DFT results

* RbH2ZnOI3 (Cc): PBEsol formation enthalpy -1.1 eV/atom